DFT results

Q: What does r2SCAN+rVV10 give for a tetragonal P4mm PbZr0.5Ti0.5O3(001) slab between two Co-terminated CoAl(001) contacts held at the same potential (16 cation planes thick, ending in (Zr,Ti)O2 below and PbO above, ordered alloy, CsCl-type CoAl strained to fit the film, abrupt single-domain model, polarized toward the top interface) (remark: not checked against measurements; sensitive to spin)?
A: The electric displacement D at the film center is 75.8 μC cm⁻².

Task: estimate the r2SCAN+rVV10 result for a tetragonal P4mm KNbO3(001) ferroelectric capacitor with Ir(001) electrodes under short-circuit boundary conditions (16 cation planes thick, ending in NbO2 below and KO above, fcc Ir strained to fit the film, abrupt single-domain model, polarized toward the top interface, reached by spontaneous reversal from the opposite polarity) (remark: not checked against measurements; sensitive to the k-mesh; a band edge is near the Fermi level in r2SCAN+rVV10, so carriers may spill into the film).
Answer: electric displacement D at the film center 34.7 μC cm⁻²

Q: What does r2SCAN+rVV10 give for a short-circuited capacitor of tetragonal P4mm BaTiO3 (001) between a SrO-terminated SrRuO3(001) bottom electrode and an Au(001) top electrode (17 cation planes thick, ending in TiO2, cubic perovskite SrRuO3 and fcc Au strained to fit the film, abrupt single-domain model, polarized away from the top interface) (remark: not checked against measurements; sensitive to the k-mesh; a band edge is near the Fermi level in r2SCAN+rVV10, so carriers may spill into the film)?
A: The electric displacement D at the film center is 33.4 μC cm⁻².